RbHgCO3F in P-6m2 (on the lattice of RbCdCO3F) was studied in DFT (LDA), where its calculated band gap equals 0.00 eV.
AlIn2N2P in P3m1 was studied in DFT-PBEsol, where its density of states within about 0.2 eV of the Fermi level equals 0.123 states/eV per atom.